Computed values

crystal, symmetry, system, theory, remark, largest atomic shift in the host crystal [Å]
gadolinium fluorosulfide (GdSF), P4/nmm, "neutral native fluorine interstitial (F_{i}), periodic cell with 24 atoms", DFT (PBEsol), -, 1.039
CaScSb (calcium scandium antimonide), P4/nmm, "neutral native antimony interstitial (Sb_{i}), periodic cell with 24 atoms", r2SCAN meta-GGA, -, 1.321
Y3Pt12Sn intermetallic, P4/mmm, "neutral oxygen interstitial (O_{i}), periodic cell with 32 atoms", r2SCAN meta-GGA, -, 0.152
Fe4GaGe3 (iron gallium germanide), R3, "neutral boron interstitial (B_{i}), periodic cell with 32 atoms", DFT (PBEsol), -, 0.274
La9In3N2 (lanthanum indium nitride), P-3m1, "neutral carbon interstitial (C_{i}), periodic cell with 28 atoms", r2SCAN meta-GGA, -, 0.145
LaCoN3 (lanthanum cobalt nitride), C2/m, "neutral fluorine interstitial (F_{i}), periodic cell with 30 atoms", r2SCAN meta-GGA, -, 0.215
Y5S7 (yttrium sulfide), C2/m, "neutral native sulfur interstitial (S_{i}), periodic cell with 36 atoms", r2SCAN meta-GGA, -, 2.858
CsCOF3, P21/c, "neutral F vacancy (2-fold site), 24-atom cell", HSE06 hybrid DFT, -, 0.072
ordered SnS0.75SeTe0.25, R3m, "neutral native selenium interstitial (Se_{i}), periodic cell with 24 atoms", r2SCAN meta-GGA, -, 0.170
Ac2CoSnO6 (actinium cobalt tin oxide), C2/m, "neutral oxygen vacancy defect (VO) (5-fold site), periodic cell with 30 atoms", r2SCAN meta-GGA, not the ground state, 0.323
ordered WS1.5Se0.5, Pc, "neutral native tungsten interstitial (W_{i}), periodic cell with 48 atoms", r2SCAN+D3(BJ), -, 0.187
PtNi4CuAl6 intermetallic, P4mm, "neutral aluminum vacancy defect (VAl) (next to 6 Al, 2 Cu and 6 Ni), periodic cell with 24 atoms", r2SCAN meta-GGA, -, 0.182
K2SnSe3 (potassium tin selenide), P-1, "neutral native selenium interstitial (Se_{i}), periodic cell with 36 atoms", HSE06 hybrid DFT, -, 0.756
Ca3Ga2Ge2, Immm, "neutral Ga interstitial, 35-atom cell", r2SCAN meta-GGA, -, 1.221
Ga2Al4N3P3, Cm, "neutral P-on-Ga antisite (4-fold site), 24-atom cell", r2SCAN meta-GGA, -, 0.691
Y6Rh5Ga, C2/m, "neutral C interstitial, 24-atom cell", r2SCAN meta-GGA, -, 0.381